Computed values

1. fluorinated monoclinic HfO2(001), with 7.6 bridging F per nm², then modified (added HF: 0.9 per nm²), recoil ejection of HfF3 from the surface, kick along the outward normal to the group HfF3 as a whole with ligands that it shared with its neighbours, which has 4 Hf-O and 2 F-Hf bonds to the surface and whose Hf lies 1.74 Å below the highest atom, 1.06 nm² cell at 0 K, one trajectory after a recoil of 11.89 eV, the departing fragment being the kicked atoms with any ligands that hung on them, less any that have broken away: r2SCAN molecular dynamics (remark: may be off, as the trajectory didn't conserve energy well) magnetic moment within the departing fragment's atomic spheres (at 17.8 fs) 0.00 μB, magnetic moment within the departing fragment's atomic spheres (at 35.8 fs) 0.00 μB, magnetic moment within the departing fragment's atomic spheres (at 56.8 fs) 0.00 μB, magnetic moment within the departing fragment's atomic spheres (at 82.3 fs) 0.00 μB, magnetic moment within the departing fragment's atomic spheres (at 113.8 fs) 0.00 μB, magnetic moment within the departing fragment's atomic spheres (at 157.3 fs) 0.00 μB